First-principles data

We ran DFT-r2SCAN on CaRhGa<sub>4</sub> (Pmma) and found that its free-carrier plasma energy without interband screening is 3.97 eV, its minimum unscreened ħω_p over polarizations is 3.53 eV, its lowest plasmon energy ħω_pl is 14.33 eV, its opaque-surface solar absorptance α<sub>sol</sub> is 43 %, its luminous transmittance T<sub>lum</sub> for a 10 nm thin film is 13 % and its bandwidth of hyperbolic dispersion is 0.00 eV.
We ran r²SCAN+rVV10 on Y3TiBi5 (P63/mcm) and found that its band center ε_6p − E<sub>F</sub> of occupied Bi states is -2.84 eV.
When Ta2NbAlB8 (P6/mmm) is calculated with DFT-r2SCAN, the bulk resistivity times mean free path along the axis where the product is largest is 16.5 ×10⁻¹⁶ Ω m².
When MgBi<sub>2</sub> (I4/mmm) is calculated with r²SCAN+rVV10, the bulk resistivity times mean free path along the axis where the product is largest is 29.0 ×10⁻¹⁶ Ω m².